| Formula | Symmetry | Method | Shear modulus μ [GPa] | Young's modulus [GPa] |
|---|---|---|---|---|
| Th2Tc2FeCoSi4 | Ibam | r2SCAN meta-GGA | 66 | 173 |
| Ni7AlP | Pmmm | DFT-LDA | 95 | 251 |